- cubic ZrO₂: GW (G0W0 from PBE) calculated band gap 4.66 eV [measured: band gap = 5.8 eV (cubic fluorite, indirect)]
- BaSrTi2O6 (Fm-3m), -3% biaxial strain in the (111) plane, other dimensions held: rigid-ion Morse (force field) energy relative to the unstrained cell 31.80 meV/atom, mean in-plane stress, positive in tension -14.67 GPa
- Sn₃Ge₅ (Pm), +1% equibiaxial strain in (001): r²SCAN volume 27.9 Å³ per atom
- In8SeSTe6 (Cmm2), +3% uniaxial strain along [001], other dimensions held: PET-MAD-S 1.6 (machine-learned potential) energy relative to the unstrained cell 2.681 meV/atom, uniaxial stress, positive in tension 0.853 GPa
- GeSiO₄ (P2₁2₁2): PBEsol+D3 hole mass (harmonic mean over directions) 0.983 m_e
- Hf2MoVO8 (Cmm2): PBEsol (remark: doubtful: the average over energy may be far from the value at the Fermi level itself, and can even change the other way) density of states within about 0.4 eV of the Fermi level 0.336 states/eV per atom, spin polarisation near the Fermi level 78.51 %
- cubic perovskite SrNbO₃: LDA density of states within about 0.2 eV of the Fermi level 0.233 states/eV per atom
- Nb₅S₄ (I4/m): PET-OMat-S (machine-learned potential) bulk modulus 138 GPa
- CsRbBr₈ (Pc): PET-OMat-S (machine-learned potential) (remark: without LO-TO splitting) highest zone-center phonon frequency 224 cm⁻¹
- LuCoMnO₄ (R3m), -3% equibiaxial strain in (0001): PET-OMat-S (machine-learned potential) volume 12.0 Å³ per atom
- Ga₂NP (P-4m2): HSE06 calculated band gap 0.33 eV
- Na2FBr (R-3m): HSE06@PBE calculated smallest direct gap 4.226 eV
- Sc₃In₂N₅ (R-3m), at 8 GPa: PBE calculated band gap 1.20 eV
- Co3Au2Ag3Sn4 (P2/m): PBE lattice constant a 5.710 Å, lattice constant b 4.295 Å, lattice constant c 8.884 Å, density 10.74 g/cm³, mean distance to the nearest neighbour 2.714 Å, β of the conventional cell 103.6 °
- Sc₂InGaO₆ (R3), R3-type order, 23% pairs of dissimilar atoms: MACE-MPA-0 (machine-learned potential) formation energy -2.73 eV per atom
- WIrO6 (P4/mmm): LDA density of states within about 0.2 eV of the Fermi level 0.400 states/eV per atom